DFT results

Within r²SCAN+rVV10, a freestanding (100)-oriented HfO₂ thin film 6 cation layers thick, cut from the ferroelectric orthorhombic Pca2_1 phase (polar axis ∥ c, biaxial strain ε = +3%, uncapped) (remark: not checked against measurements; it may have no barrier to the lower form; only metastable) is found to have a mean surface M–(μ_2-O) bond distance of 2.02 Å, a mean Bader charge of 2-coordinate oxygen at the surface of -1.28 e, a mean surface M–(μ_3-O) bond distance of 2.08 Å and a mean Bader charge of 3-coordinate oxygen at the surface of -1.31 e.

CH₂CN on the mixed nitrogen/titanium-terminated TiN (100) surface was studied in rev-vdW-DF2, where its smallest bond length between C of the adsorbate and Ti of the surface equals 2.38 Å, its smallest bond length between N of the adsorbate and Ti of the surface equals 2.23 Å, its intra-adsorbate C–H bond length equals 1.10 Å, its length of the C–C bond in the adsorbed state equals 1.39 Å and its intra-adsorbate C–N bond length equals 1.19 Å.

Within r²SCAN+rVV10//rev-vdW-DF2, Mo(110) with adsorbed MoHI₃ (remark: the same calculation in rev-vdW-DF2 missed its lab check; some starts fell apart, so it may be short-lived) is found to have a formation energy referenced to solid Mo and gas-phase HI and H₂ of -7.54 eV.

Within DFT (r2SCAN), a Se dopant on an O site (SeO) in hexagonal lanthanum(III) oxide (Wyckoff 1a site, coordinated by 6 La and 6 O, mean neighbour distance 2.94 Å) is found to have a nearest-neighbour Se–La distance, charge state 0 of 2.90 Å, a displacement of Se from the lattice site in charge state 0 of 0.00 Å, a nearest-neighbour Se–La distance, charge state -1 of 2.89 Å and a displacement of Se from the lattice site in charge state -1 of 0.00 Å.

Within r²SCAN on r²SCAN+rVV10 geometries, a C atom (in C12H31MoN4; bonded to N and 3 C; C-N 1.48 Å, C-C 1.52 to 1.53 Å) of the adsorbed product of the step O-H* + Mo(NtBu)2(NMe2)2 → O-Mo(NtBu)(NHtBu)(NMe2)2* on α-cristobalite SiO₂(101) with 4.9 Q³ silanols/nm² (surface coverage 0.61 nm⁻²) (remark: the product may have lower forms) is found to have a Bader effective charge of carbon in the ground state of 0.39 e, a C Bader charge (core-hole state, incl. hole charge) of -0.71 e and a ΔN_Bader of the adsorbate (core-hole state minus ground state, overestimates charge transfer) of 0.08.

a Si vacancy with added 2 H near the interface of SiO2 on the polar faces of 4H-SiC (3.2 Å into the 4H-SiC from interface 1, the Si face, (0001), of 4H-SiC against SiO2) was studied in hybrid DFT (HSE06) (remark: one site in one model; the defect moves or rebonds away from this site; a broken-symmetry spin state; not checked against measurements), where its passivation energy gain relative to 2 free H atoms (positive = bound), for charge 0 both with and without the added atoms equals 8.34 eV and its binding energy (positive if bound) relative to 2 free H atoms (Fermi level at the VBM of 4H-SiC) equals 4.89 eV.

the reaction Ir(C2H4)2Cp(g) + AlI3(g) + 1/2 H2(g) → IrAl(s) + CpH(g) + 2 C2H4(g) + 3/2 I2(g) was studied in RPBE//rev-vdW-DF2 (remark: this method missed its lab check, putting depositions too far uphill), where its electronic contribution to the reaction energy equals 0.61 eV, its ΔG at 200 °C with each gas at 1 bar equals -0.83 eV, its ΔG at 300 °C with each gas at 1 bar equals -1.11 eV and its ΔG at 400 °C with each gas at 1 bar equals -1.40 eV.

MgO in the rock-salt structure with Be occupying 5 of the 16 Mg sites in the cell (single SQS, zero stress, space group P1) was studied in HSE06 on r²SCAN+rVV10 geometries (remark: not checked against measurements), where its computed VBM–CBM gap equals 6.59 eV.

Within RPBE on rescaled rev-vdW-DF2 geometries, Ta in place of one Pd atom 4.5 Å below the Pd(111) surface (remark: the same calculation in rev-vdW-DF2 missed its lab check on pure metals) is found to have a substitutional formation energy E_form (Ta supplied by solid tantalum, Pd removed to solid palladium) of -3.03 eV.

An O atom (bonded to 3 Ga; 3.87 Å from the defect) at an O vacancy holding one H (charge -1; as H on metal; the missing O was bonded to 3 Ga; nearest metals In at 1.6 Å, Zn at 1.7 Å, In at 2.6 Å, Ga at 2.7 Å and Zn at 3.9 Å) in a-InGaZnO (In:Ga:Zn = 1:2:1) was studied in LAK on r²SCAN geometries (remark: such values missed their lab check; a learned potential made the glass; metals trap two of the electrons, and in HSE06 such forms are almost never as stable as charge +1), where its ¹⁷O quadrupolar coupling constant C_Q equals 5.76 MHz.

A Zn atom (neighbours O at 1.98, 2.00 and 2.01 Å; H at 1.65 Å; nearest metal Zn at 2.66 Å; 1.65 Å from the defect) at an O vacancy holding one H (charge +1; as H on metal; the missing O was bonded to 1 Ga and 3 Zn; nearest metals Zn at 1.8 Å, Zn at 1.9 Å, Zn at 2.6 Å, Ga at 3.0 Å and In at 3.4 Å) in InGaZnO₄ in the amorphous state was studied in DFT (r2SCAN) (remark: not checked against measurements; a learned potential made the glass; without the cell's charged background, about 0.2 eV higher per unit of positive charge; with the core hole its sign may differ), where its Zn 1s BE shift (initial state only) vs. mean Zn BE of the defect-free film equals 0.81 eV and its ΔEB(Zn 1s, initial state) with respect to the same site in the defect-free cell equals 0.62 eV.

Within ωB97M-V//ωB97X-D3(BJ), gaseous PbF3 (name: lead trifluoride) is found to have an energy of the optimised cation relative to the vertically ionised molecule of -0.97 eV and an energy change on structural relaxation of the anion after vertical electron attachment of -0.53 eV.